Compound	Space group	Case	Theory	Remark	Result
brownmillerite Ca₂Al₂O₅	-	niobium replacing calcium (Nb_{Ca}), on 1 of 8 sublattice sites	BEEF-vdW	doubtful: it includes the strain energy of another functional's geometry	substitution energy 5.4 eV
Hf₂Zr₅C₃N₄	Cm	neutral zirconium vacancy defect (v_{Zr}) (site 3 of 5), 42-atom simulation cell, with respect to the elemental phases	r2SCAN+SOC	doubtful: it includes the strain energy of another functional's geometry	formation energy E_f 3.3 eV